{"formula": "SbGa₂P₂As", "sg": "Imm2, no. 44", "case": "-1% biaxial strain in the (100) plane", "xc": "DFT-PBE", "density of states within about 0.2 eV of the Fermi level [states/eV per atom]": 0.164, "energy relative to the unstrained cell [meV/atom]": 1.983, "mean in-plane stress, positive in tension [GPa]": -1.244}
{"formula": "β-MoGe2", "sg": "I4/mmm", "case": "-1% biaxial strain in the (001) plane", "xc": "PET-MAD-S 1.6 (machine-learned potential)", "energy relative to the unstrained cell [meV/atom]": 3.569, "mean in-plane stress, positive in tension [GPa]": -3.833}
{"formula": "Zr₃HfO₈", "sg": "P1, no. 1", "xc": "DFT-PBE", "electron effective mass [m_e]": 1.61}
{"formula": "Al₂Ga₃InAs₆", "sg": "P3m1, no. 156", "case": "+0.5% biaxial strain in the (11-20) plane", "xc": "PET-OMAD-S (machine-learned potential)", "volume [Å³/atom]": 23.8}
{"formula": "Ga₄C", "sg": "Pm-3m, no. 221", "xc": "DFT-PBE", "remark": "without LO-TO splitting", "highest zone-center phonon [cm-1]": 299}
{"formula": "Zn₂MgO₃", "sg": "Cm, no. 8", "case": "+2.4% biaxial strain in the (100) plane", "xc": "DFT-PBEsol", "longest distance from Zn to its first shell of neighbours [Å]": 2.004, "strain normal to the (100) plane [%]": -2.734}
{"formula": "ScIn₅N₆", "sg": "P31m, no. 157", "xc": "PET-OMat-S+D3(BJ) (machine-learned potential)", "remark": "without LO-TO splitting", "highest zone-center phonon [cm-1]": 583}
{"formula": "Fe7CoPdNi5", "sg": "P4mm", "case": "-1.5% biaxial strain in the (001) plane", "xc": "DFT-PBEsol", "magnetic moment [μB/atom]": 1.60}
{"formula": "RuCo", "sg": "P6₃/mmc, no. 194", "xc": "DFT-PBEsol", "formation energy [eV/atom]": 0.19}
{"formula": "Nb₃TaN₄", "sg": "C2, no. 5", "case": "+2.25% shear strain between [100] and [001]", "xc": "DFT-PBEsol", "remark": "doubtful: the k-points may have missed a band edge, or a crossing of bands", "hole mass (harmonic mean over directions) [m_e]": 0.817}
{"formula": "γ-molybdenum monocarbide", "xc": "DFT-r2SCAN", "density of states within about 0.2 eV of the Fermi level [states/eV per atom]": 0.193, "mean Fermi velocity [10⁵ m/s]": 5.902}
{"formula": "chromous bromide (CrBr₂)", "sg": "P-1, no. 2", "case": "-1% biaxial strain in the (001) plane", "xc": "DFT (LDA)", "magnetic moment [μB/atom]": 0.00}
{"formula": "Ni₇Fe₃Mn₂", "sg": "Fmmm, no. 69", "case": "+0.5% biaxial strain in the (001) plane", "xc": "MACE-MPA-0 (machine-learned potential)", "volume [Å³/atom]": 11.5}
{"formula": "TaNb3V2C6", "sg": "C2/m", "xc": "DFT-PBEsol", "lattice constant a [Å]": 10.18, "lattice constant b [Å]": 3.084, "lattice constant c [Å]": 8.701, "density [g/cm³]": 8.511, "mean distance to the nearest neighbour [Å]": 2.136, "β of the conventional cell [°]": 115.1}
{"formula": "Al₂TiLa₃O₉", "sg": "Cmmm, no. 65", "xc": "MACE-MPA-0 (machine-learned potential)", "lowest optical phonon at the zone centre (negative if imaginary) [cm⁻¹]": 68.02}
{"formula": "MoW₂Si₆", "sg": "C222, no. 21", "case": "+2.4% biaxial strain in the (100) plane", "xc": "PET-OMat-S (machine-learned potential)", "lowest optical phonon at the zone centre (negative if imaginary) [cm⁻¹]": 127.2}
{"formula": "RhHfGe", "sg": "P-62m, no. 189", "case": "at 8 GPa", "xc": "SCAN", "density of states within about 0.2 eV of the Fermi level [states/eV per atom]": 0.563}
{"formula": "CaPbNb2O6", "sg": "Amm2", "case": "-1.5% uniaxial strain along [100]", "xc": "DFT-PBEsol", "density of states within about 0.2 eV of the Fermi level [states/eV per atom]": 0.320, "energy relative to the unstrained cell [meV/atom]": 2.840, "uniaxial stress, positive in tension [GPa]": -4.942}
{"formula": "beta-tridymite silicon(IV) oxide", "case": "-1% biaxial strain in the (0001) plane", "xc": "DFT-PBEsol", "electron effective mass [m_e]": 0.60, "expt.": "SiO2 (amorphous): electron mass 0.5 m_e (film, tunnelling effective mass, thermally grown thin oxide, Fowler-Nordheim tunnelling)"}
{"formula": "L12-ordered Pt₃Ni", "xc": "DFT-r2SCAN", "remark": "not the ground state; doubtful", "magnetic moment [μB/atom]": 0.44}
{"formula": "triiron aluminide (Fe₃Al)", "sg": "P6₃/mmc, no. 194", "case": "at 12 GPa", "xc": "MEAM (force field)", "volume [Å³/atom]": 11.3}
{"formula": "Ca2TiGeP4", "sg": "I-4", "xc": "DFT-PBEsol", "formation energy [eV/atom]": -0.63}
{"formula": "Al₂InP₃", "sg": "P3m1, no. 156", "case": "+3.6% shear strain between [0001] and [1-100]", "xc": "GFN1-xTB (tight binding)", "energy relative to the unstrained cell [meV/atom]": 2.513, "shear stress [GPa]": 0.958}
{"formula": "In4Ga3AlN8", "sg": "P3m1", "case": "-1.5% biaxial strain in the (11-20) plane", "xc": "DFT-PBEsol", "volume [Å³/atom]": 13.1}